compound; case; method; remark; result
the reaction Si2H6* + Cl* → SiH3SiH2* + HCl* on Si-terminated tetragonal MoSi2(112) precovered with 4.8 Cl per nm²; 1.24 nm² cell; rev-vdW-DF2; "not checked against measurements; the surface itself rearranges; the layer rearranges into a higher form than its reference, and a lower one may exist"; surface reaction energy ΔE, each adsorbate in its own cell 0.52 eV
β-Si3N4(0001) with 6.0 Cl and 6.0 NH per nm²; etch step (*N)2(*NH)SiCl + HF(g) + NH3(g) → (*N)2SiClF + *NH2 + NH3(g) (HF breaking the Si-N back bond (to *NH), with NH3 as the proton's relay), 1.50 nm² cell; HSE06-D3(BJ)//r2SCAN+rVV10 with a ωB97M-V cluster correction; "not checked against measurements; other bonds change too; the path runs on past a lower adduct"; "net energy change from isolated reactants to isolated products 1.43 eV; energy of the adsorbed products relative to the separated reactants 1.22 eV; energy required to desorb the volatile reaction product 0.21 eV"
reaction Hf(NH2)CpCl2* → Hf(NH2)Cl2* + (Cp)* on Hf/N-terminated HfN(100); -; optB88-vdW//rev-vdW-DF2; this method puts whole depositions too far uphill; surface reaction energy ΔE, each adsorbate in its own cell 0.51 eV
N2H4* → NH2NH* + H* on Mo(321) precovered with 1.2 C6H6/nm²; 1.67 nm² cell; optB88-vdW//rev-vdW-DF2; not checked against measurements; surface reaction energy ΔE, each adsorbate in its own cell -1.18 eV